| compound | symmetry | theory | 1D u_rms(Sm) at 0 K [angstrom] | 1D u_rms(Mo) at 0 K [angstrom] | 1D u_rms(O) at 0 K [angstrom] | 1D u_rms(Cl) at 0 K [angstrom] |
|---|---|---|---|---|---|---|
| SmMoO4Cl | C2/m | r2SCAN | 0.033 | 0.035 | 0.066 | 0.064 |